Relaxed structures from a DFT study of the reaction O-H* + ZrCp(NMe2)3 → O-Zr(C5H5)(NMe2)2* + HNMe2 (first ligand exchange) on hydroxylated wurtzite ZnO(10-10), with 3.0 terminal OH, 3.0 bridging OH and 3.0 H2O per nm²

They can include metastable forms and reference structures, such as a clean host or a free molecule. Learned potentials proposed many of the starting structures, and made any amorphous part.

A slab (C9H48N2O80Zn64Zr), relaxed in r2SCAN+rVV10 with the first 88 atoms held:
204
Lattice="12.9027 0 0 0 10.3924 0 0 0 32.5" pbc="T T F"
H 1.854 4.167 6.003
H 8.318 4.17 6.008
H 1.847 9.373 6
H 8.319 9.37 6.008
H 6.069 4.037 6.57
H 12.515 4.037 6.569
H 6.075 9.238 6.571
H 12.517 9.236 6.568
O 1.286 4.003 6.761
O 5.088 4.026 6.765
O 7.744 4.007 6.762
O 11.533 4.026 6.764
O 1.282 9.206 6.76
O 5.092 9.226 6.764
O 7.747 9.205 6.763
O 11.533 9.224 6.76
H 4.942 3.122 7.176
H 11.389 3.121 7.174
H 4.946 8.321 7.171
H 11.388 8.32 7.169
H 1.544 2.453 7.562
H 7.999 2.456 7.565
H 1.546 7.647 7.561
H 8.002 7.651 7.565
O 4.84 1.925 8.349
O 11.291 1.925 8.347
Zn 1.596 5.087 8.326
Zn 8.048 5.091 8.327
O 4.841 7.121 8.347
O 11.292 7.121 8.347
Zn 1.595 10.286 8.326
Zn 8.048 10.287 8.33
Zn 4.858 0.016 8.388
Zn 11.307 0.016 8.384
O 1.598 1.899 8.387
O 8.049 1.902 8.389
Zn 4.857 5.212 8.388
Zn 11.308 5.212 8.388
O 1.599 7.095 8.386
O 8.051 7.097 8.39
Zn 3.285 2.573 9.286
Zn 6.37 2.577 9.334
Zn 9.738 2.574 9.289
Zn 12.822 2.575 9.333
O 3.223 4.545 9.29
O 9.675 4.546 9.292
Zn 3.287 7.769 9.285
Zn 6.372 7.772 9.333
Zn 9.739 7.77 9.288
Zn 12.823 7.772 9.332
O 3.223 9.742 9.289
O 9.676 9.742 9.292
O 0.008 4.541 9.365
O 6.46 4.542 9.366
O 0.007 9.737 9.365
O 6.46 9.737 9.367
O 3.217 1.942 11.145
O 9.669 1.943 11.146
O 3.217 7.139 11.144
O 9.669 7.139 11.147
O 0 1.941 11.18
O 6.451 1.942 11.181
Zn 0.002 5.164 11.217
Zn 3.221 5.161 11.169
Zn 6.453 5.164 11.218
Zn 9.673 5.161 11.171
O 0 7.138 11.18
O 6.451 7.138 11.181
Zn 0.001 10.359 11.217
Zn 3.221 10.357 11.169
Zn 6.452 10.36 11.218
Zn 9.673 10.357 11.171
Zn 1.617 2.58 12.08
Zn 4.825 2.575 12.082
Zn 8.068 2.58 12.08
Zn 11.278 2.576 12.082
O 1.624 4.546 12.136
O 4.824 4.545 12.131
O 8.075 4.546 12.136
O 11.277 4.545 12.132
Zn 1.617 7.776 12.079
Zn 4.826 7.771 12.081
Zn 8.068 7.777 12.08
Zn 11.279 7.772 12.082
O 1.623 9.742 12.136
O 4.824 9.74 12.131
O 8.075 9.743 12.136
O 11.276 9.74 12.132
O 1.597 7.158 13.948
O 1.598 1.964 13.952
O 4.847 1.962 13.958
O 8.047 1.964 13.954
O 11.288 1.958 13.956
Zn 1.612 5.19 13.988
Zn 4.847 5.18 13.988
Zn 8.054 5.189 13.993
Zn 11.285 5.184 13.982
O 4.852 7.152 13.954
O 8.048 7.158 13.954
O 11.289 7.156 13.957
Zn 1.607 10.388 13.986
Zn 4.849 10.382 13.983
Zn 8.059 10.386 13.99
Zn 11.286 10.378 13.984
Zn 3.22 2.587 14.871
Zn 6.45 2.585 14.925
Zn 9.664 2.582 14.88
Zn 12.896 2.578 14.907
O 0 4.555 14.917
O 3.222 4.558 14.904
O 6.455 4.562 14.946
O 9.67 4.555 14.909
Zn 3.224 7.78 14.858
Zn 6.45 7.771 14.932
Zn 9.664 7.778 14.881
Zn 12.899 7.777 14.904
O 0 9.754 14.923
O 3.222 9.751 14.888
O 6.456 9.75 14.928
O 9.671 9.752 14.91
O 3.205 1.954 16.716
O 9.658 1.96 16.73
O 3.213 7.156 16.701
O 9.666 7.155 16.731
Zn 3.304 10.385 16.73
O 6.451 1.955 16.797
O 12.888 1.964 16.785
Zn 3.314 5.196 16.753
Zn 6.371 5.198 16.814
Zn 9.746 5.19 16.754
Zn 12.828 5.185 16.767
O 6.449 7.168 16.811
O 12.901 7.156 16.781
Zn 6.392 10.372 16.79
Zn 9.747 10.386 16.757
Zn 12.829 10.384 16.779
Zn 1.615 2.497 17.741
Zn 4.812 2.61 17.699
Zn 11.262 2.632 17.701
O 1.616 4.51 17.679
O 4.824 4.513 17.732
O 8.069 4.516 17.709
O 11.288 4.542 17.734
Zn 1.643 7.701 17.708
Zn 4.802 7.837 17.747
Zn 11.273 7.832 17.69
O 1.621 9.71 17.671
O 4.828 9.746 17.72
O 8.074 9.705 17.706
O 11.286 9.739 17.738
Zn 8.068 2.505 17.77
Zn 8.075 7.694 17.783
H 1.644 5.037 18.511
H 8.138 5.059 18.537
H 1.667 10.26 18.496
H 8.121 10.259 18.529
H 4.721 0.518 18.905
H 11.188 0.544 18.918
H 11.228 5.73 18.887
H 4.623 5.779 18.908
O 1.918 1.442 19.321
O 4.585 1.423 19.325
O 8.385 1.427 19.337
O 11.042 1.448 19.328
O 8.467 6.63 19.346
O 11.114 6.633 19.318
O 4.493 6.686 19.278
O 1.717 6.673 19.376
H 3.609 1.439 19.535
H 10.06 1.459 19.526
H 10.131 6.657 19.526
H 0.88 6.766 19.85
H 1.321 1.568 20.063
H 7.81 1.577 20.092
H 7.943 6.826 20.128
H 6.139 7.958 20.14
H 2.798 3.751 20.413
H 2.119 9.356 20.424
H 6.114 9.689 20.536
H 0.374 9.018 20.579
H 5.339 4.477 20.811
C 5.929 8.678 20.932
Zr 3.284 6.917 21.03
C 1.324 9.112 21.138
C 3.162 4.342 21.242
N 4.565 8.538 21.401
C 4.508 4.717 21.459
H 6.659 8.523 21.747
H 1.221 9.989 21.796
N 1.653 7.917 21.89
H 4.471 0.161 22.035
C 2.386 4.877 22.293
H 1.316 4.778 22.405
C 4.338 9.537 22.435
H 12.554 7.574 22.488
C 4.569 5.483 22.645
H 3.334 9.449 22.845
C 0.66 7.697 22.915
H 5.455 5.924 23.076
C 3.254 5.588 23.159
H 5.055 9.425 23.264
H 0.884 6.807 23.502
H 0.605 8.551 23.609
H 2.969 6.123 24.052

A slab (C9H48N2O80Zn64Zr), relaxed in r2SCAN+rVV10 with the first 88 atoms held:
204
Lattice="12.9027 0 0 0 10.3924 0 0 0 32.5" pbc="T T F"
H 1.854 4.167 6.003
H 8.318 4.17 6.008
H 1.847 9.373 6
H 8.319 9.37 6.008
H 6.069 4.037 6.57
H 12.515 4.037 6.569
H 6.075 9.238 6.571
H 12.517 9.236 6.568
O 1.286 4.003 6.761
O 5.088 4.026 6.765
O 7.744 4.007 6.762
O 11.533 4.026 6.764
O 1.282 9.206 6.76
O 5.092 9.226 6.764
O 7.747 9.205 6.763
O 11.533 9.224 6.76
H 4.942 3.122 7.176
H 11.389 3.121 7.174
H 4.946 8.321 7.171
H 11.388 8.32 7.169
H 1.544 2.453 7.562
H 7.999 2.456 7.565
H 1.546 7.647 7.561
H 8.002 7.651 7.565
O 4.84 1.925 8.349
O 11.291 1.925 8.347
Zn 1.596 5.087 8.326
Zn 8.048 5.091 8.327
O 4.841 7.121 8.347
O 11.292 7.121 8.347
Zn 1.595 10.286 8.326
Zn 8.048 10.287 8.33
Zn 4.858 0.016 8.388
Zn 11.307 0.016 8.384
O 1.598 1.899 8.387
O 8.049 1.902 8.389
Zn 4.857 5.212 8.388
Zn 11.308 5.212 8.388
O 1.599 7.095 8.386
O 8.051 7.097 8.39
Zn 3.285 2.573 9.286
Zn 6.37 2.577 9.334
Zn 9.738 2.574 9.289
Zn 12.822 2.575 9.333
O 3.223 4.545 9.29
O 9.675 4.546 9.292
Zn 3.287 7.769 9.285
Zn 6.372 7.772 9.333
Zn 9.739 7.77 9.288
Zn 12.823 7.772 9.332
O 3.223 9.742 9.289
O 9.676 9.742 9.292
O 0.008 4.541 9.365
O 6.46 4.542 9.366
O 0.007 9.737 9.365
O 6.46 9.737 9.367
O 3.217 1.942 11.145
O 9.669 1.943 11.146
O 3.217 7.139 11.144
O 9.669 7.139 11.147
O 0 1.941 11.18
O 6.451 1.942 11.181
Zn 0.002 5.164 11.217
Zn 3.221 5.161 11.169
Zn 6.453 5.164 11.218
Zn 9.673 5.161 11.171
O 0 7.138 11.18
O 6.451 7.138 11.181
Zn 0.001 10.359 11.217
Zn 3.221 10.357 11.169
Zn 6.452 10.36 11.218
Zn 9.673 10.357 11.171
Zn 1.617 2.58 12.08
Zn 4.825 2.575 12.082
Zn 8.068 2.58 12.08
Zn 11.278 2.576 12.082
O 1.624 4.546 12.136
O 4.824 4.545 12.131
O 8.075 4.546 12.136
O 11.277 4.545 12.132
Zn 1.617 7.776 12.079
Zn 4.826 7.771 12.081
Zn 8.068 7.777 12.08
Zn 11.279 7.772 12.082
O 1.623 9.742 12.136
O 4.824 9.74 12.131
O 8.075 9.743 12.136
O 11.276 9.74 12.132
O 8.054 7.155 13.947
O 11.288 7.152 13.948
O 1.603 1.964 13.954
O 4.838 1.96 13.957
O 8.05 1.962 13.952
O 11.295 1.959 13.957
Zn 1.611 5.188 13.993
Zn 4.838 5.181 13.986
Zn 8.058 5.187 13.991
Zn 11.29 5.181 13.983
O 1.607 7.159 13.955
O 4.838 7.154 13.954
Zn 1.614 10.387 13.99
Zn 4.836 10.38 13.984
Zn 8.06 10.386 13.989
Zn 11.29 10.381 13.984
Zn 0 2.576 14.917
Zn 3.218 2.592 14.883
Zn 6.448 2.575 14.915
Zn 9.668 2.58 14.877
O 0 4.553 14.92
O 3.222 4.565 14.921
O 6.45 4.551 14.925
O 9.673 4.552 14.905
Zn 3.223 7.772 14.893
Zn 6.45 7.779 14.898
Zn 9.669 7.775 14.878
Zn 12.895 7.783 14.892
O 3.222 9.746 14.912
O 9.672 9.748 14.903
O 0.004 9.76 14.923
O 6.451 9.758 14.924
O 3.215 1.956 16.728
O 9.664 1.953 16.724
O 9.666 7.148 16.724
O 6.447 1.958 16.793
O 12.9 1.957 16.796
Zn 3.303 5.195 16.778
Zn 6.379 5.188 16.782
Zn 9.752 5.183 16.751
Zn 12.823 5.195 16.775
O 3.231 7.163 16.757
O 6.453 7.157 16.759
O 12.876 7.164 16.755
Zn 3.307 10.383 16.756
Zn 6.384 10.377 16.786
Zn 9.75 10.379 16.751
Zn 12.828 10.377 16.785
Zn 4.82 2.629 17.7
Zn 11.267 2.629 17.696
O 1.61 4.507 17.669
O 4.836 4.537 17.749
O 8.068 4.508 17.684
O 11.286 4.538 17.743
Zn 1.606 7.705 17.723
Zn 8.065 7.687 17.747
Zn 4.841 7.828 17.72
Zn 11.266 7.816 17.707
O 1.62 9.713 17.694
O 4.837 9.739 17.748
O 8.069 9.699 17.691
O 11.281 9.729 17.735
Zn 1.624 2.502 17.759
Zn 8.073 2.504 17.759
H 1.595 5.091 18.476
H 8.119 5.078 18.502
H 8.119 10.249 18.516
H 1.66 10.252 18.526
H 4.742 0.545 18.919
H 11.182 0.544 18.917
H 4.898 5.735 18.94
H 11.167 5.733 18.925
O 1.95 1.441 19.338
O 4.589 1.447 19.334
O 8.38 1.422 19.326
O 11.035 1.447 19.325
O 1.532 6.621 19.278
O 8.354 6.6 19.313
O 11.005 6.633 19.338
O 5.017 6.651 19.322
H 3.599 1.455 19.507
H 10.052 1.458 19.516
H 10.021 6.639 19.522
H 12.644 8.911 19.869
H 7.676 6.706 19.988
H 1.414 1.64 20.112
H 7.805 1.587 20.078
H 0.379 3.911 20.109
H 4.377 6.786 20.122
H 3.128 9.071 20.487
H 4.85 8.918 20.861
C 12.603 9.199 20.921
H 12.867 10.265 20.989
H 2.858 3.666 21.146
C 0.711 4.259 21.078
Zr 1.604 6.678 21.175
C 3.837 8.712 21.24
H 11.555 9.105 21.245
N 3.655 7.279 21.494
C 2.011 4.143 21.62
N 0.596 8.384 21.71
H 11.774 5.239 21.859
C 12.81 4.966 22.004
H 5.661 7.111 22.128
H 3.691 9.318 22.144
C 4.65 6.819 22.449
H 4.633 5.732 22.527
C 2.003 4.768 22.895
C 0.703 5.262 23.135
C 0.644 8.817 23.091
H 0.95 9.871 23.167
H 4.497 7.24 23.454
H 2.838 4.836 23.575
H 12.571 8.721 23.593
H 1.371 8.228 23.662
H 0.377 5.797 24.015

A slab (C9H48N2O80Zn64Zr), relaxed in r2SCAN+rVV10 with the first 88 atoms held:
204
Lattice="12.9027 0 0 0 10.3924 0 0 0 32.5" pbc="T T F"
H 1.854 4.167 6.003
H 8.318 4.17 6.008
H 1.847 9.373 6
H 8.319 9.37 6.008
H 6.069 4.037 6.57
H 12.515 4.037 6.569
H 6.075 9.238 6.571
H 12.517 9.236 6.568
O 1.286 4.003 6.761
O 5.088 4.026 6.765
O 7.744 4.007 6.762
O 11.533 4.026 6.764
O 1.282 9.206 6.76
O 5.092 9.226 6.764
O 7.747 9.205 6.763
O 11.533 9.224 6.76
H 4.942 3.122 7.176
H 11.389 3.121 7.174
H 4.946 8.321 7.171
H 11.388 8.32 7.169
H 1.544 2.453 7.562
H 7.999 2.456 7.565
H 1.546 7.647 7.561
H 8.002 7.651 7.565
O 4.84 1.925 8.349
O 11.291 1.925 8.347
Zn 1.596 5.087 8.326
Zn 8.048 5.091 8.327
O 4.841 7.121 8.347
O 11.292 7.121 8.347
Zn 1.595 10.286 8.326
Zn 8.048 10.287 8.33
Zn 4.858 0.016 8.388
Zn 11.307 0.016 8.384
O 1.598 1.899 8.387
O 8.049 1.902 8.389
Zn 4.857 5.212 8.388
Zn 11.308 5.212 8.388
O 1.599 7.095 8.386
O 8.051 7.097 8.39
Zn 3.285 2.573 9.286
Zn 6.37 2.577 9.334
Zn 9.738 2.574 9.289
Zn 12.822 2.575 9.333
O 3.223 4.545 9.29
O 9.675 4.546 9.292
Zn 3.287 7.769 9.285
Zn 6.372 7.772 9.333
Zn 9.739 7.77 9.288
Zn 12.823 7.772 9.332
O 3.223 9.742 9.289
O 9.676 9.742 9.292
O 0.008 4.541 9.365
O 6.46 4.542 9.366
O 0.007 9.737 9.365
O 6.46 9.737 9.367
O 3.217 1.942 11.145
O 9.669 1.943 11.146
O 3.217 7.139 11.144
O 9.669 7.139 11.147
O 0 1.941 11.18
O 6.451 1.942 11.181
Zn 0.002 5.164 11.217
Zn 3.221 5.161 11.169
Zn 6.453 5.164 11.218
Zn 9.673 5.161 11.171
O 0 7.138 11.18
O 6.451 7.138 11.181
Zn 0.001 10.359 11.217
Zn 3.221 10.357 11.169
Zn 6.452 10.36 11.218
Zn 9.673 10.357 11.171
Zn 1.617 2.58 12.08
Zn 4.825 2.575 12.082
Zn 8.068 2.58 12.08
Zn 11.278 2.576 12.082
O 1.624 4.546 12.136
O 4.824 4.545 12.131
O 8.075 4.546 12.136
O 11.277 4.545 12.132
Zn 1.617 7.776 12.079
Zn 4.826 7.771 12.081
Zn 8.068 7.777 12.08
Zn 11.279 7.772 12.082
O 1.623 9.742 12.136
O 4.824 9.74 12.131
O 8.075 9.743 12.136
O 11.276 9.74 12.132
O 1.598 7.16 13.949
O 1.598 1.963 13.953
O 4.847 1.962 13.958
O 8.048 1.963 13.954
O 11.289 1.959 13.957
Zn 1.608 5.192 13.985
Zn 4.847 5.179 13.986
Zn 8.059 5.192 13.99
Zn 11.285 5.185 13.981
O 4.85 7.152 13.955
O 8.049 7.161 13.955
O 11.291 7.157 13.958
Zn 1.609 10.387 13.988
Zn 4.847 10.383 13.983
Zn 8.057 10.386 13.991
Zn 11.287 10.379 13.984
Zn 3.22 2.583 14.877
Zn 6.451 2.583 14.926
Zn 9.665 2.583 14.881
Zn 12.898 2.577 14.91
O 3.218 4.554 14.891
O 6.459 4.56 14.935
O 9.672 4.556 14.909
O 12.901 4.555 14.915
Zn 3.224 7.783 14.861
Zn 6.448 7.774 14.929
Zn 9.665 7.781 14.881
Zn 12.901 7.778 14.908
O 0 9.755 14.923
O 3.225 9.754 14.897
O 6.453 9.753 14.933
O 9.67 9.754 14.91
O 3.212 1.946 16.721
O 9.658 1.964 16.732
Zn 3.304 5.205 16.731
O 3.211 7.163 16.706
O 9.668 7.156 16.73
Zn 3.31 10.375 16.745
O 6.451 1.952 16.798
O 12.892 1.964 16.789
Zn 6.383 5.203 16.797
Zn 9.747 5.192 16.754
Zn 12.823 5.189 16.762
O 0.003 7.158 16.786
O 6.449 7.173 16.808
Zn 6.383 10.37 16.796
Zn 9.746 10.391 16.756
Zn 12.828 10.384 16.78
Zn 1.623 2.486 17.748
Zn 4.817 2.623 17.702
Zn 11.265 2.633 17.704
O 1.615 4.502 17.66
O 4.823 4.519 17.684
O 8.071 4.519 17.705
O 11.288 4.544 17.736
Zn 1.644 7.71 17.725
Zn 11.274 7.833 17.69
O 1.617 9.714 17.681
O 8.072 9.712 17.708
O 11.284 9.741 17.737
Zn 8.066 2.509 17.772
Zn 8.075 7.7 17.776
Zn 4.8 7.819 17.762
O 4.831 9.733 17.752
H 1.637 5.011 18.498
H 8.136 5.06 18.534
H 1.658 10.274 18.502
H 8.121 10.268 18.53
H 4.658 5.737 18.85
H 4.728 0.535 18.908
H 11.183 0.548 18.92
H 11.223 5.729 18.887
O 1.92 1.41 19.322
O 4.594 1.441 19.327
O 8.383 1.435 19.341
O 11.037 1.451 19.329
O 4.526 6.629 19.271
O 8.464 6.648 19.345
O 11.113 6.632 19.319
O 1.742 6.71 19.393
H 3.617 1.463 19.533
H 10.054 1.464 19.523
H 10.134 6.661 19.533
H 0.901 6.705 19.868
H 1.352 1.589 20.077
H 7.82 1.615 20.099
H 7.914 6.795 20.119
H 6.181 5.337 20.189
H 2.105 4.022 20.439
H 2.841 9.631 20.412
H 6.045 3.605 20.545
H 0.366 4.388 20.617
H 5.388 8.877 20.733
C 5.917 4.618 20.964
Zr 3.319 6.468 21.029
C 1.323 4.288 21.161
C 3.229 9.043 21.232
N 4.559 4.818 21.434
C 4.576 8.654 21.41
H 1.219 3.421 21.834
H 6.647 4.713 21.786
N 1.678 5.488 21.894
H 4.397 2.816 22.101
C 2.48 8.52 22.308
C 4.304 3.844 22.485
H 1.415 8.632 22.45
H 12.598 5.838 22.55
C 4.665 7.895 22.599
H 3.309 3.974 22.904
C 0.716 5.718 22.947
H 5.559 7.445 23.005
C 3.366 7.807 23.153
H 5.033 3.942 23.305
H 0.959 6.613 23.518
H 0.683 4.871 23.65
H 3.102 7.279 24.057

A slab (C9H48N2O80Zn64Zr), relaxed in r2SCAN+rVV10 with the first 88 atoms held:
204
Lattice="12.9027 0 0 0 10.3924 0 0 0 32.5" pbc="T T F"
H 1.854 4.167 6.003
H 8.318 4.17 6.008
H 1.847 9.373 6
H 8.319 9.37 6.009
H 6.069 4.037 6.57
H 12.515 4.037 6.569
H 6.075 9.238 6.571
H 12.516 9.236 6.568
O 1.286 4.004 6.761
O 5.088 4.026 6.765
O 7.744 4.007 6.762
O 11.533 4.026 6.764
O 1.282 9.206 6.76
O 5.092 9.226 6.764
O 7.748 9.205 6.763
O 11.533 9.224 6.76
H 4.942 3.122 7.176
H 11.389 3.121 7.174
H 4.946 8.321 7.171
H 11.388 8.32 7.169
H 1.544 2.453 7.562
H 7.999 2.456 7.565
H 1.546 7.647 7.561
H 8.002 7.651 7.565
O 4.84 1.925 8.349
O 11.291 1.925 8.347
Zn 1.596 5.087 8.326
Zn 8.048 5.091 8.327
O 4.842 7.121 8.347
O 11.292 7.121 8.347
Zn 1.596 10.286 8.326
Zn 8.048 10.287 8.33
Zn 4.858 0.016 8.388
Zn 11.308 0.016 8.384
O 1.598 1.9 8.387
O 8.049 1.902 8.39
Zn 4.858 5.212 8.388
Zn 11.308 5.212 8.388
O 1.599 7.095 8.386
O 8.051 7.097 8.39
Zn 3.285 2.573 9.286
Zn 6.37 2.577 9.334
Zn 9.738 2.574 9.288
Zn 12.822 2.575 9.333
O 3.223 4.545 9.29
O 9.675 4.546 9.292
Zn 3.287 7.769 9.285
Zn 6.372 7.772 9.333
Zn 9.739 7.77 9.288
Zn 12.823 7.772 9.332
O 3.223 9.742 9.289
O 9.676 9.742 9.292
O 0.008 4.541 9.365
O 6.46 4.542 9.366
O 0.007 9.737 9.365
O 6.46 9.737 9.367
O 3.217 1.942 11.145
O 9.669 1.943 11.146
O 3.217 7.139 11.144
O 9.669 7.139 11.147
O 0 1.941 11.18
O 6.451 1.942 11.182
Zn 0.002 5.164 11.217
Zn 3.221 5.161 11.169
Zn 6.453 5.164 11.218
Zn 9.673 5.161 11.171
O 0 7.138 11.18
O 6.451 7.138 11.181
Zn 0.001 10.359 11.217
Zn 3.221 10.357 11.169
Zn 6.452 10.36 11.218
Zn 9.673 10.357 11.171
Zn 1.617 2.58 12.08
Zn 4.825 2.576 12.082
Zn 8.068 2.58 12.08
Zn 11.278 2.576 12.082
O 1.624 4.546 12.136
O 4.824 4.545 12.131
O 8.075 4.546 12.136
O 11.277 4.545 12.132
Zn 1.617 7.776 12.079
Zn 4.826 7.771 12.081
Zn 8.068 7.777 12.08
Zn 11.279 7.772 12.082
O 1.624 9.742 12.136
O 4.824 9.74 12.131
O 8.075 9.743 12.136
O 11.276 9.74 12.132
O 1.597 7.158 13.948
O 1.598 1.964 13.952
O 4.847 1.962 13.958
O 8.047 1.963 13.954
O 11.288 1.958 13.956
Zn 1.612 5.19 13.988
Zn 4.847 5.18 13.987
Zn 8.055 5.189 13.992
Zn 11.285 5.184 13.983
O 4.852 7.152 13.954
O 8.049 7.158 13.954
O 11.289 7.156 13.957
Zn 1.607 10.388 13.986
Zn 4.848 10.381 13.983
Zn 8.059 10.386 13.99
Zn 11.286 10.379 13.984
Zn 3.22 2.587 14.872
Zn 6.45 2.584 14.924
Zn 9.664 2.582 14.88
Zn 12.897 2.578 14.907
O 0 4.555 14.918
O 3.222 4.558 14.904
O 6.455 4.562 14.945
O 9.671 4.555 14.908
Zn 3.224 7.781 14.858
Zn 6.45 7.771 14.931
Zn 9.664 7.778 14.881
Zn 12.899 7.777 14.904
O 0 9.754 14.923
O 3.222 9.752 14.889
O 6.456 9.75 14.928
O 9.671 9.752 14.91
O 3.205 1.955 16.717
O 9.658 1.959 16.73
O 3.213 7.156 16.701
O 9.667 7.154 16.73
Zn 3.304 10.386 16.731
O 6.451 1.955 16.797
O 12.889 1.964 16.786
Zn 3.314 5.196 16.752
Zn 6.372 5.197 16.812
Zn 9.746 5.19 16.754
Zn 12.828 5.186 16.768
O -0.001 7.157 16.782
O 6.45 7.168 16.81
Zn 6.391 10.372 16.79
Zn 9.747 10.386 16.757
Zn 12.829 10.384 16.78
Zn 1.615 2.498 17.742
Zn 4.812 2.61 17.699
Zn 11.262 2.632 17.701
O 1.617 4.512 17.681
O 4.825 4.513 17.731
O 8.07 4.516 17.708
O 11.288 4.542 17.734
Zn 1.644 7.701 17.709
Zn 4.803 7.837 17.744
Zn 11.273 7.833 17.69
O 1.621 9.711 17.673
O 4.828 9.746 17.721
O 8.074 9.704 17.705
O 11.286 9.74 17.738
Zn 8.068 2.505 17.77
Zn 8.076 7.693 17.782
H 1.644 5.038 18.513
H 8.139 5.06 18.535
H 1.667 10.259 18.498
H 8.121 10.258 18.529
H 4.722 0.521 18.91
H 11.187 0.545 18.919
H 11.228 5.73 18.887
H 4.627 5.777 18.903
O 1.921 1.446 19.323
O 4.586 1.426 19.327
O 8.384 1.428 19.337
O 11.04 1.449 19.328
O 8.466 6.627 19.344
O 11.113 6.633 19.318
O 4.499 6.684 19.275
O 1.721 6.679 19.38
H 3.609 1.443 19.536
H 10.058 1.459 19.525
H 10.13 6.656 19.525
H 0.887 6.778 19.858
H 1.325 1.575 20.066
H 7.809 1.578 20.092
H 7.941 6.821 20.125
H 6.151 7.96 20.114
H 2.794 3.758 20.409
H 2.172 9.365 20.432
H 0.421 9.074 20.604
H 6.138 9.681 20.551
H 5.341 4.465 20.808
C 5.956 8.66 20.926
Zr 3.297 6.912 21.029
C 3.164 4.344 21.241
C 1.378 9.138 21.153
N 4.599 8.513 21.412
C 4.513 4.709 21.457
H 6.698 8.484 21.726
H 1.308 10.014 21.818
N 1.681 7.93 21.895
H 4.513 0.122 22.089
C 2.392 4.883 22.293
H 1.321 4.793 22.404
H 12.579 7.644 22.51
C 4.389 9.489 22.471
C 4.579 5.47 22.645
C 0.693 7.727 22.928
H 3.393 9.392 22.897
H 5.469 5.903 23.077
C 3.265 5.584 23.16
H 5.122 9.361 23.284
H 0.893 6.822 23.498
H 0.673 8.572 23.634
H 2.985 6.119 24.055
